Simulation summary

DFT (r2SCAN) run on Mg4FeRh5 (P4/mmm) finished: heat of formation = -0.44 eV per atom
DFT (r2SCAN) run on Ga4GeSb2Se (I-42m) finished: heat of formation = -0.27 eV per atom
optB86b-vdW run on Ca2In2S5 (P-3m1) finished: heat of formation = -1.33 eV per atom
r²SCAN+U run on K2Ni3F8 (R-3m) finished: heat of formation = -2.52 eV per atom
hybrid DFT (HSE06) run on Hg2BeTe3 (Cmc2_1) finished: heat of formation = -0.34 eV per atom
r²SCAN+rVV10 run on ordered Cd0.5Zn0.5Se (Pna2_1) finished: heat of formation = -0.77 eV per atom
DFT (r2SCAN) run on Zr8Sn (I4/mmm) finished: heat of formation = -0.15 eV per atom
r²SCAN+rVV10 run on SrAl2Si2O8 (strontium aluminosilicate) (C2/c) finished: heat of formation = -3.29 eV per atom
HSEsol run on ordered Hg0.75Cd0.25Te (P-43m) finished: heat of formation = -0.33 eV per atom
DFT (r2SCAN) run on Pd8GeTe2 (R-3c), no spin finished: heat of formation = -0.35 eV per atom
hybrid DFT (HSE06) run on La2C2Te (C2/c) finished: heat of formation = -0.91 eV per atom
DFT (r2SCAN) run on Pr2Rh2Ge (C2/c) finished: heat of formation = -0.84 eV per atom
DFT (r2SCAN) run on La3YTi4O14 (R-3m) finished: heat of formation = -3.59 eV per atom
DFT (r2SCAN) run on ordered ZnSe0.25S0.75 (P-43m) finished: heat of formation = -0.94 eV per atom
DFT (r2SCAN) run on LaY2Mg2 (I4/mmm) finished: heat of formation = -0.08 eV per atom
DFT (r2SCAN) run on Pt2Sc2O7 (Fd-3m) finished: heat of formation = -2.16 eV per atom
r²SCAN0 run on SrB4O7 (strontium tetraborate) (Pmn2_1) finished: heat of formation = -2.88 eV per atom; vs measured: formation enthalpy = -3332.6 kJ/mol (orthorhombic, 298 K)
DFT (r2SCAN) run on Y2MgSn2 (P4/mbm) finished: heat of formation = -0.73 eV per atom
r²SCAN+rVV10 run on Sr4Ti3O10 (I4/mmm) finished: heat of formation = -3.48 eV per atom
DFT (r2SCAN) run on ThPtSn (F-43m) finished: heat of formation = -1.18 eV per atom
DFT (PBEsol) run on IrIn5 (I4/mcm) finished: heat of formation = -0.10 eV per atom
r²SCANh run on antifluorite lithium oxide finished: heat of formation = -1.99 eV per atom; vs measured: formation enthalpy = -142.4 kcal/mol, or -2.058 eV/atom (fluorite type, 298 K)
DFT (r2SCAN) run on Fe8Ga2Ge (C2/m) finished: heat of formation = -0.07 eV per atom
DFT (r2SCAN) run on V3Ni7 (C2/m) finished: heat of formation = -0.17 eV per atom